{"compound": "GaZnNO", "space_group": "Pca2_1", "system": "+3% strain applied along the [100] axis", "method": "r2SCAN meta-GGA", "cell volume per atom [A^3/atom]": 11.8}